## reactant complex of the gas-phase reaction HfCpCl3 + Si(OCH3)(OSiH3)3 → Hf(OSi(OSiH3)3)Cl3 + cyclo[CH(CH3)CHCHCHCH], singlet; second reactant: a molecular model of a methoxy group; surface modeled: silica
PBE0-D3(BJ)//ωB97X-D3(BJ) results
remark: not checked against measurements
H_rel (298 K, separated reactants as zero): -57.9 kJ mol⁻¹

## initial complex of MoO2Cl2 with AlI3 on the gas-phase ligand-exchange pathway to MoO2ClI + AlClI2, singlet
ωB97M-V//ωB97X-D3(BJ) results
remark: not checked against measurements
H_rel (298 K, separated reactants as zero): -74.0 kJ mol⁻¹

## reactant complex of the gas-phase ligand exchange Ir(EtCp)(chd) + AlCl3 → Ir(chd)Cl + Al(EtCp)Cl2, singlet; chd: 1,3-cyclohexadiene
PBE0-D3(BJ)//ωB97X-D3(BJ) results
remark: not checked against measurements
H_rel (298 K, separated reactants as zero): -75.2 kJ mol⁻¹

## reactant complex of the gas-phase reaction Hf(CH3)2Cp2 + HOSiH2OSiH2OH → Hf(OSiH2OSiH2OH)(CH3)2Cp + CpH, singlet; second reactant: a molecular model of a pair of neighbouring silanols; surface modeled: silica
ωB97M-V//ωB97X-D3(BJ) results
remark: not checked against measurements
H_rel (298 K, separated reactants as zero): -30.6 kJ mol⁻¹

## the reactant complex of the gas-phase oxidative addition NiCl2 + Si2H6 → Ni(SiH3)2Cl2, triplet
r2SCAN-D4//ωB97X-D3(BJ) results
remark: not checked against measurements
H_rel (298 K, separated reactants as zero): -40.6 kJ mol⁻¹

## the product complex of the gas-phase reaction Al(CH3)3 + SiF(OSiH3)3 → Al(CH3)2F + Si(CH3)(OSiH3)3, singlet; second reactant: a molecular model of a fluoride; surface modeled: silica
ωB97M-V//ωB97X-D3(BJ) results
remark: not checked against measurements
H_rel (298 K, separated reactants as zero): -146.2 kJ mol⁻¹

## reactant complex of the gas-phase ligand exchange RuOF4 + SiH3N(CH3)2 → RuO(N(CH3)2)F3 + SiH3F, singlet
PW6B95-D3(BJ)//ωB97X-D3(BJ) results
remark: not checked against measurements
H_rel (298 K, separated reactants as zero): -97.2 kJ mol⁻¹

## gas-phase AlH(CH3)2 + AlCl3 ligand-exchange product complex before dissociation into AlH(CH3)Cl and Al(CH3)Cl2, singlet
ωB97M-V//ωB97X-D3(BJ) results
remark: not checked against measurements
H_rel (298 K, separated reactants as zero): -155.4 kJ mol⁻¹

## intermediate of the gas-phase ligand exchange Ru(C2H5)Cp(CO)2 + AlCl3 → Ru(C2H5)Cl(CO)2 + AlCpCl2, singlet, with both the old and the new bonds
r2SCAN-D4//ωB97X-D3(BJ) results
remark: not checked against measurements
H_rel (298 K, separated reactants as zero): -27.2 kJ mol⁻¹

## reactant complex of the gas-phase ligand exchange Rh(CH2CHCHCH2)Cp + AlH3 → RhH(CH2CHCHCH2) + AlH2Cp, singlet
PW6B95-D3(BJ)//ωB97X-D3(BJ) results
remark: not checked against measurements
H_rel (298 K, separated reactants as zero): -95.3 kJ mol⁻¹

## intermediate of the gas-phase ligand exchange Ru(Me-amd)2(CO)2 + Al(CH3)3 → Ru(Me-amd)(CH3)(CO)2 + Al(Me-amd)(CH3)2, singlet, with both the old and the new bonds; Me-amd: N,N'-dimethylacetamidinate
PW6B95-D3(BJ)//ωB97X-D3(BJ) results
remark: not checked against measurements
H_rel (298 K, separated reactants as zero): -85.1 kJ mol⁻¹

## initial complex of Nb(CH3)3Cl2 with SiH2Cl2 on the gas-phase ligand-exchange pathway to Nb(CH3)2Cl3 + SiH2ClCH3, singlet
r2SCAN-D4//ωB97X-D3(BJ) results
remark: not checked against measurements
H_rel (298 K, separated reactants as zero): -9.0 kJ mol⁻¹